Simulation summary

[HISS] intermetallic Sc₃PdCu₈ (P3m1, no. 156), neutral antisite Pd on the Cu sublattice (PdCu) (site 3 of 4), 36-atom cell: average DOS within approximately ±0.4 eV of the Fermi level = 0.438 states/eV per atom
[GGA-PBEsol] Ba4CaSn3O12 (Im-3m), neutral O vacancy (next to 1 Ca and 1 Sn), 40-atom cell: average DOS within approximately ±0.4 eV of the Fermi level = 0.603 states/eV per atom
[r²SCAN+SOC] V2Ti2MoC5 (R3m), neutral C vacancy (site 2 of 5), 40-atom cell (remark: doubtful: the cells may differ in a second way, such as a distortion that only some of them made, so their differences needn't come from the stated change): average DOS within approximately ±0.4 eV of the Fermi level = 0.390 states/eV per atom
[GGA-PBEsol] Hf5Pd3 (P4/mmm), Pt substituting for Pd (site 1 of 2), 1 in 12: average DOS within approximately ±0.4 eV of the Fermi level = 0.770 states/eV per atom
[HSE] RuIn2 (P4/mmm): average DOS within approximately ±0.4 eV of the Fermi level = 0.350 states/eV per atom
[r²SCAN+rVV10] cubic titanium trialuminide, Co substitutional on Ti (CoTi), 1 in 8: average DOS within approximately ±0.4 eV of the Fermi level = 0.455 states/eV per atom
[r²SCAN] SnGeSi4 (P-3m1), In substituting for Sn, 1 in 6: average DOS within approximately ±0.4 eV of the Fermi level = 0.079 states/eV per atom
[GGA-PBEsol] strontium nickel oxide SrNi₄O₈ (R-3m, no. 166), Sb substitutional on Ni (SbNi) (site 1 of 2), 1 in 8: average DOS within approximately ±0.4 eV of the Fermi level = 0.411 states/eV per atom, DOS spin polarization near EF = 43.29 %, net spin magnetic moment per cell = 4.913 μ_B, maximum local spin moment = 1.155 μ_B
[r²SCAN+SOC] barium palladium tin phosphide BaPd₄SnP₂ (P4/mmm, no. 123), neutral Pd monovacancy (VPd), 32-atom cell: average DOS within approximately ±0.4 eV of the Fermi level = 0.523 states/eV per atom
[r²SCAN] hafnium ruthenium silicide Hf₂RuSi₂ (P4/mbm, no. 127), neutral Hf monovacancy (VHf), 30-atom cell: average DOS within approximately ±0.4 eV of the Fermi level = 0.400 states/eV per atom
[r²SCAN] strontium hafnium aluminum oxide Sr₃HfAl₂O₉ (P-3m1, no. 164): average DOS within approximately ±0.4 eV of the Fermi level = 0.566 states/eV per atom
[LDA (VWN)] intermetallic Sc₂PdAg (Fm-3m, no. 225), neutral Ag monovacancy (VAg), 32-atom cell: average DOS within approximately ±0.4 eV of the Fermi level = 0.917 states/eV per atom
[r²SCAN] Pt4Ni (I4/m), neutral O interstitial, 30-atom cell: average DOS within approximately ±0.4 eV of the Fermi level = 1.076 states/eV per atom, DOS spin polarization near EF = -24.69 %, net spin magnetic moment per cell = 13.56 μ_B, maximum local spin moment = 1.147 μ_B
[HISS] niobium tungsten telluride NbWTe₄ (P-3m1, no. 164), neutral W monovacancy (VW), 48-atom cell (remark: doubtful: the cells may differ in a second way, such as a distortion that only some of them made, so their differences needn't come from the stated change): average DOS within approximately ±0.4 eV of the Fermi level = 0.417 states/eV per atom
[HSE] Sc2PdCuAl4 (Amm2), Nb substituting for Sc (next to 10 Al and 3 Cu), 1 in 8: average DOS within approximately ±0.4 eV of the Fermi level = 0.284 states/eV per atom
[AM05] barium bismuth oxide Ba₃BiO (Pm-3m, no. 221) (remark: doubtful): average DOS within approximately ±0.4 eV of the Fermi level = 0.634 states/eV per atom